First-principles data

When an iridium-for-indium substitution in cubic indium sesquioxide (charge +1, spin 1/2, on the In site with 6 O at a mean 2.18 Å, about Ci symmetry, nucleus: In with 6 O at 2.11 to 2.22 Å, 3.83 Å from the atom with the most spin, mean of 4 alike) is calculated with r2SCAN on HSE06 geometries, the quadrupole coupling eQVzz/h of ¹¹⁵In is -130 MHz and the net spin on the atom (in its Voronoi cell) is 0.001 electrons.